First-principles data

AlIn₂P₂As (P3m1, trigonal) by PBE -> cell length a 4.150 Å, length of lattice vector c 10.19 Å
TiO₂(B) (C2/m, monoclinic), (001)-oriented surface, 6.3 Å thin film by PBEsol -> calculated bandgap energy 2.5 eV [experimental value: TiO2 (TiO2 (B), C2/m): band gap 3.0 eV (n-type)]
TaIrCo2 (P4/mmm) by PBE -> average DOS within approximately ±0.4 eV of the Fermi level 0.888 states/eV per atom
SnHgN₂ (P3m1, trigonal) by PET-OMat-S (machine-learned potential) -> ΔE_f 0.7 eV atom⁻¹
Ag3Zn (Pm-3m) by PBEsol -> mean Fermi velocity ⟨v_F⟩ 11.79 10⁵ m/s
TaSi₃C₄ (Cm, monoclinic), neutral vacant silicon site (Va_Si) (site 3 of 3), 24-atom simulation cell, with respect to the elemental phases by r2SCAN (remark: doubtful: a label or description may not fit the structure that was computed) -> defect formation energy 0.5 eV
GaAlN2, (11-20) film, about 8 Å thick, with In for the outermost Ga by r2SCAN+rVV10 -> conduction band minimum below the vacuum level 3.8 eV
HfSbCl (P3m1), sheet, 3 layers by PBE+D3(BJ) -> cleaving energy 0.4 J/m^2
Ti₄C₃N (R3̄m, rhombohedral) by PBE -> ΔE_f -1.1 eV atom⁻¹
rock-salt ScSe, (001)-oriented surface, 5.4 Å thin film by PBE -> average DOS within approximately ±0.2 eV of the Fermi level 0.520 states/eV per atom
Ga₄InAlP₄As₂ (Cm, monoclinic), substitutional silicon impurity at the phosphorus site (Si_P) (next to 1 Al and 3 Ga), substitution level 1/12 by PBE (remark: doubtful: it includes the strain energy of another functional's geometry) -> substitutional energy 1.8 eV
Ge (R3̄m, rhombohedral), neutral interstitial fluorine (Fᵢ), +2% biaxial (111) strain, 32-atom supercell, elemental reference states by LDA (remark: doubtful: it includes the strain energy of another functional's geometry) -> defect formation energy -2.5 eV
YNi2B2C (I4/mmm), (100) surface, 3.5 Å film by PBE -> surface energy σ 2.1 J/m^2
Ruddlesden–Popper Zr₂Ba₃O₇, neutral vacant oxygen site (Va_O) (site 2 of 3), 24-atom simulation cell, with respect to the elemental phases by MACE-MPA-0 (machine-learned potential) -> defect formation energy 6.0 eV
Ba₂OI₂ (Ibam, orthorhombic), substitutional selenium impurity at the iodine site (Se_I), 12.5% Se-doped by PBE -> total spin moment m_s of the cell 0.999 Bohr magnetons, maximum site-projected spin moment 0.407 Bohr magnetons
SnSiS2Se2 (Pm), neutral S vacancy (next to 2 Si and 1 Sn), 24-atom cell by HSE06@PBE -> calculated maximum bandgap in the neighbourhood of the Fermi energy 0.924 eV, calculated occupied-unoccupied gap 0.924 eV